First-principles data

LDA on r2SCAN+rVV10 geometries predicts that a freestanding (100)-oriented HfO2 thin film 6 cation layers thick, cut from the ferroelectric orthorhombic Pca2_1 phase (polar axis c, 1×2 cell, bare, 1 Nb for Hf and 1 N for O per 51 Å² cell, dopants in the second cation layer) (remark: the same calculation in r2SCAN+rVV10 missed its lab check; the doped film is only metastable; the doped film is only metastable with the dopants in the middle) has a segregation energy relative to the film centre, negative if favourable of -0.165 eV per Nb.
one-shot HSE06 on r2SCAN+rVV10 orbitals and geometries predicts that a free-standing (001) film of 6 cation layers cut from monoclinic (P21/c) ZrO2 (2×1 cell, bare, doped with 1 Nb for Zr and 1 N for O per 54 Å² cell, dopants in the outermost cation layer) (remark: the same calculation in r2SCAN+rVV10 missed its lab check) has a segregation energy relative to the film centre, negative if favourable of -0.762 eV per Nb.